Task: estimate the r²SCAN+rVV10 result for one Mg atom on free-standing monolayer 1H-MoSe2 with O in place of one Se of the upper face (at the transition state for passing through).
Answer: z (mid-plane of the sheet = 0) -1.51 Å, electrons lost by Mg according to Bader charge analysis 1.64 e, Hirshfeld magnetic moment of Mg 0.03 Bohr magnetons, total magnetization 0.0 Bohr magnetons, shortest Mg-O distance 2.06 Å and shortest Mg-Se distance 2.32 Å

Task: estimate the r²SCAN+rVV10 result for one F atom on free-standing monolayer h-BN with a 21.8° tilt boundary of pentagons and heptagons, with B-B bonds (the relaxed defect's two sides differ, and one is called the upper, at the transition state for passing through) (remark: bonds of the sheet break open).
Answer: perpendicular height above the median plane of the sheet -0.02 Å, atoms-in-molecules (Bader) charge of the fluorine atom -0.92 e, site-projected magnetic moment of F inside its PAW sphere 0.02 Bohr magnetons, minimum F(guest)–B(sheet) distance 1.34 Å, maximum displacement of the membrane atoms 0.96 Å and substrate deformation energy 4.61 eV

Task: estimate the r²SCAN+rVV10 result for one Br atom on free-standing monolayer H-phase MoS2 with a single S → O substitution in the upper S layer (arriving from the lower side, at its landing site).
Answer: perpendicular height above the median plane of the sheet -4.13 Å, atoms-in-molecules (Bader) charge of the bromine atom -0.24 e, site-projected magnetic moment of Br inside its PAW sphere 0.41 Bohr magnetons, minimum Br(guest)–S(sheet) distance 2.61 Å, maximum displacement of the membrane atoms 0.05 Å and total spin moment Ms 1 Bohr magnetons

Task: estimate the r²SCAN+rVV10 result for Re adatom on a free-standing 1T-HfSe2 monolayer containing a single top-layer Se vacancy (landing site for approach from below) (remark: this method missed its lab check).
Answer: z (mid-plane of the sheet = 0) -1.52 Å

Task: estimate the r²SCAN+rVV10 result for one Y atom on free-standing monolayer InSe with one Se vacancy in the upper face (where it lands from above) (remark: this method missed its lab check).
Answer: z (mid-plane of the sheet = 0) 3.35 Å

Q: What does r²SCAN+rVV10 give for Re adatom on free-standing 1T-phase PtSe2 monolayer with a single Pt monovacancy (at its adsorption site for approach from above) (remark: this method missed its lab check)?
A: The z (mid-plane of the sheet = 0) is 2.39 Å.

Q: What does r²SCAN+rVV10 give for one V atom on a free-standing 1H-WSe2 sheet with an O impurity on one Se site of the upper surface (TS for passing through the sheet) (remark: the path crosses beside the opening)?
A: The z (mid-plane of the sheet = 0) is 1.64 Å, the electrons lost by V according to Bader charge analysis is 0.94 e, the Hirshfeld magnetic moment of V is 0.98 Bohr magnetons, the total magnetization is 1 Bohr magnetons, the shortest V-W distance is 2.25 Å and the shortest V-Se distance is 2.29 Å.

Q: What does r²SCAN+rVV10 give for one Cd atom on free-standing monolayer h-BN with a 21.8° tilt boundary of pentagons and heptagons, with N-N bonds (where it lands from above) (remark: this method missed its lab check)?
A: The z (mid-plane of the sheet = 0) is 3.15 Å.